First-principles data

compound & case & theory & remark & lower bound on log10 of the ratio of uptake rates, Ru(0001) to SiO2, at 150 °C & lower bound on log10 of the ratio of uptake rates, Ru(0001) to SiO2, at 250 °C & lower bound on log10 of the ratio of uptake rates, Ru(0001) to SiO2, at 350 °C & upper limit of the common logarithm of the uptake rate on Ru(0001) divided by that on SiO2, 150 °C & upper limit of the common logarithm of the uptake rate on Ru(0001) divided by that on SiO2, 250 °C & upper limit of the common logarithm of the uptake rate on Ru(0001) divided by that on SiO2, 350 °C \\
\hline
bare Ru(0001) versus amorphous SiO2 with 4.1 OH per nm² & initial uptake of RuO4 after the inhibitor hexafluoroacetylacetone (enol) (100 Pa; a layer with a one-molecule gap in each cell wherever it stays), precursor at 10 Pa & transition-state theory on r2SCAN+rVV10 (no better than guessing on published processes) & this method missed its lab check on sticking probabilities; first steps on ideal surfaces, not a film's selectivity; one patch of a glass that a learned potential made; the limits are for a further step that takes 1 s or no time; the slab has a lower form; this approach missed its lab check on selectivity; uptake on Ru(0001) may be too high & 11.3 & 10.0 & 9.1 & 23.4 & 22.0 & 21.1 \\